Computed values

| Formula | Symmetry | System | Method | ΔE_H (RPBE) [eV] |
|---|---|---|---|---|
| V6CN2 | P-31m | (0001) surface, slab: large | RPBE | -0.84 |